First-principles data

When Pb2ZrTiO6 in Pmm2 (-1% biaxial strain in the (001) plane) is calculated with HSE06, the computed band gap E_g is 3.4 eV.
We ran LDA on monoclinic Pt2SSe3 in P21/m, #11 (uniaxially strained by -1.5% along [001]) and found that its computed band gap E_g is 0.0 eV.
When monoclinic Pd3PtGe2Si2 in Pm, #6 (pressure: 2 GPa) is calculated with LDA, the computed band gap E_g is 0.0 eV.
When rhombohedral SnAl2SrO6 in R32, #155 is calculated with PBEsol, the computed band gap E_g is 0.6 eV.
When LiNbO2 in P63/mmc (+1% biaxial strain in the (0001) plane, other dimensions held) is calculated with HSE06@PBE, the computed band gap E_g is 2.3 eV.
We ran HSE06@PBE on trigonal Ga5InN6 in P3m1, #156 and found that its computed band gap E_g is 1.9 eV.
In experiments on HfS2 (P-3m1), the band gap is 1.96 eV. We ran HSE06@PBE on CdI2-type HfS2 and found that its computed band gap E_g is 1.8 eV.
When SrCaTi2O6 in I-42m (-2.4% biaxial strain in the (001) plane) is calculated with HSE06, the computed band gap E_g is 3.8 eV.